hybrid DFT (HSE06) run on Zr8C3N2 in C2/m, O(C) center (site 2 of 2), 1 in 6 finished: substitution energy = -2.52 eV
hybrid DFT (HSE06) run on Sc3Co2In4 in P-6, Fe substituting for Co (6-fold site), 1 in 6 (remark: doubtful: it includes the strain energy of another functional's geometry) finished: substitution energy = 0.49 eV
MACE-MPA-0+D3(BJ) (machine-learned potential) run on Tl2Hg3Se4 in C2/c, P substituting for Se (site 1 of 2), 1 in 16 finished: substitution energy = 1.29 eV
hybrid DFT (HSE06) run on Rh-Pd-Ga compound RhPdGa in I4mm, Co(Pd) center, 1 in 9 finished: substitution energy = 0.28 eV
DFT (r2SCAN) run on CaY2ZrP4 (calcium yttrium zirconium phosphide) in P2/m, Ti(Zr) center, 1 in 4 finished: substitution energy = 1.39 eV
hybrid DFT (HSE06) run on TiNbWO8 (titanium niobium tungsten oxide) in Amm2, Ta(Nb) center, 1 in 4 finished: substitution energy = -0.77 eV
DFT (r2SCAN) run on Y2BiO2 in I4/mmm, Hf substituting for Y, 1 in 10 (remark: doubtful: it includes the strain energy of another functional's geometry) finished: substitution energy = 1.03 eV
AM05 run on BaSrPtZn in R3m, Mg substituting for Sr, 1 in 7 (remark: doubtful: it includes the strain energy of another functional's geometry) finished: substitution energy = 0.75 eV
DFT-PBEsol run on Ru-Rh compound Ru4Rh5 in I4/mmm, Ni(Rh) center (next to 8 Rh and 4 Ru), 1 in 15 finished: substitution energy = 0.30 eV
AM05 run on Pb6STe5 in P-3m1, Sb(Pb) center (site 2 of 3), 1 in 24 (remark: doubtful: it includes the strain energy of another functional's geometry) finished: substitution energy = 1.09 eV
DFT-PBEsol run on chalcopyrite ZnGeAs2, Bi(As) center, 1 in 16 finished: substitution energy = 0.96 eV
DFT-PBEsol run on TiCoSi (titanium cobalt silicide) in P-62m, Mn(Ti) center, 1 in 9 finished: substitution energy = 1.31 eV
DFT (LDA) run on Ni6Zn2N (nickel zinc nitride) in P4/mmm, In(Zn) center, 1 in 8 (remark: doubtful: it includes the strain energy of another functional's geometry) finished: substitution energy = 0.30 eV
SOGGA11 run on ordered Cd0.25Hg0.75S0.25Te0.75 in Amm2, As(S) center, 1 in 4 finished: substitution energy = 1.36 eV
DFT (LDA) run on Ga3AlAs4 in P3m1, C substituting for As (site 1 of 4), 1 in 16 (remark: doubtful: it includes the strain energy of another functional's geometry) finished: substitution energy = 2.67 eV
DFT (LDA) run on Cu2SiSe3 in Cmc21, Ga substituting for Si, 1 in 6 (remark: doubtful: it includes the strain energy of another functional's geometry) finished: substitution energy = -0.53 eV
PBEsol+D3(BJ) run on MgB7 (magnesium boride) in C2/m, Te(Mg) center (12-fold site), 1 in 8 (remark: doubtful: it includes the strain energy of another functional's geometry) finished: substitution energy = 7.74 eV
r2SCAN+rVV10 run on RbPO₃ in P2₁/c, K dopant on a Rb site, 1/8 substitution (remark: doubtful: the cell isn't fully relaxed) finished: substitution energy = 0.05 eV
r2SCAN+SOC run on rock-salt NbC in Fm-3m, W(Nb) center, 1 in 16 (remark: doubtful) finished: substitution energy = 1.69 eV
DFT (r2SCAN) run on CeH2P2O6, La substituting for Ce in a sheet, 1 in 4 finished: substitution energy = 2.20 eV
PET-OMat-S (machine-learned potential) run on CsNaSe in P4/nmm, Hg substituting for Na, 1 in 8 finished: substitution energy = 1.73 eV
hybrid DFT (HSE06) run on ordered Ge0.75Si0.25 in Pmma, As(Ge) center (site 1 of 3), 1 in 24 finished: substitution energy = 0.74 eV
hybrid DFT (HSE06) run on Sc6OsTe2 (scandium osmium telluride) in P-62m, Br(Te) center, 1 in 6 (remark: doubtful: it includes the strain energy of another functional's geometry) finished: substitution energy = 1.42 eV
DFT-PBEsol run on ordered In0.75Ga0.25P0.25As0.75 in P3m1, Te(As) center (next to 3 Ga and 1 In), 1 in 12 (remark: doubtful) finished: substitution energy = 0.33 eV